| Crystal | Symmetry | Case | Functional | Result | measured |
|---|---|---|---|---|---|
| orthorhombic SrAuGa2Al | Imm2, No. 44 | - | r²SCAN | NN Au–Al separation 2.59 Å; NN Au–Ga separation 2.61 Å; distance between nearest gallium atoms 2.63 Å; NN Sr–Ga separation 3.29 Å | - |
| orthorhombic Sr3InP3 | Cmce, No. 64 | - | r2SCAN+rVV10 | shear modulus of elasticity 21.3 GPa; Young's modulus (Y) 56.0 GPa; transverse contraction ratio 0.31; density ρ 3.95 g/cm^3; bulk modulus B 49.4 GPa; universal elastic anisotropy index 0.87 | Sr3InP3 (orthorhombic, Pnma): density = 4.06 g/cm³ (X-ray density) |
| hexagonal Sr2PdAuSb2 | P-6m2, No. 187 | antimony-121 Mössbauer spectra | r2SCAN+rVV10 | mean isomer shift δ with respect to InSb 1.58 mm/s | - |
| cubic Ti3Ta3N | Fd-3m, No. 227 | - | r²SCAN | optical dielectric constant (real part, 633 nm) 1.1; absorptive part ε_2 of the complex permittivity for 633 nm light 27 | - |
| cubic ZrNi4Ir | F-43m, No. 216 | - | r²SCAN | stiffness coefficient c11 368 GPa; stiffness coefficient c12 156 GPa; stiffness coefficient c44 117 GPa | - |
| CaMnB4 | Pbam | - | r²SCAN | magnetic moment 0.00 μ_B/atom | - |
| orthorhombic CaPdZn2Ge | Imm2, No. 44 | - | r²SCAN | occupation n_4p per Ge atom 3.8; occupied Ge 4p band center relative to the Fermi level -2.82 eV | - |
| monoclinic Ag3ZnGaAl | P2_1/m, No. 11 | - | r²SCAN | occupation n_4d per Ag atom 9.8; occupied Ag 4d band center relative to the Fermi level -5.49 eV; occupation n_3d per Zn atom 10; occupied Zn 3d band center relative to the Fermi level -7.83 eV; occupation n_4s per Ga atom 1.2; occupied Ga 4s band center relative to the Fermi level -6.15 eV | - |
| tetragonal La2YGe2 | P4/mbm, No. 127 | - | r²SCAN | shear modulus of elasticity 37.9 GPa; Young's modulus (Y) 94.7 GPa; transverse contraction ratio 0.25; density ρ 6.06 g/cm^3; bulk modulus B 62.9 GPa; universal elastic anisotropy index 0.08 | - |
| orthorhombic KErMo2O8 | Pbcn, No. 60 | - | r²SCAN | Mo quadrupolar coupling magnitude 4.66 MHz; highest Mo NQR frequency 1.35 MHz | - |
| monoclinic Y5Fe | C2/m, No. 12 | - | r²SCAN | stiffness coefficient c44 30.7 GPa; stiffness coefficient c55 24.9 GPa; stiffness coefficient c66 24.9 GPa; stiffness coefficient c15 -3.0 GPa; stiffness coefficient c25 -4.7 GPa; stiffness coefficient c35 9.4 GPa | - |
| AgNiIrF6 | P-31c | - | r2SCAN+U shifted to the HSE06 gap | direct-transition absorption onset at α = 1 × 10⁴ cm⁻¹ 4.19 eV; calculated optical absorption onset relative to E_g 0.30 eV; direct-transition absorption onset at α = 10 × 10⁴ cm⁻¹ 4.56 eV; linear absorption coefficient (direct transitions, 589 nm) 0.00 per μm; ideal solar cell efficiency for a 0.5 μm thick absorber with direct absorption only 0.0 % | - |